Computed values

| compound | functional | remark | log k upper limit (base 10, k in s⁻¹) at 300 °C and 100 Pa N2 |
|---|---|---|---|
| gas-phase reaction Si(CH3)3(OH) → Si(CH3)2(OH) + CH3 | a collision-limit estimate on CCSD(T)//PBE0-D3(BJ) with Lindemann falloff | not checked against measurements | -16.7 |
| gas-phase reaction SiH3CH2CHCH2 → SiH3CHCHCH2 + H | a collision-limit estimate on CCSD(T)//PBE0-D3(BJ) with Lindemann falloff | not checked against measurements | -15.9 |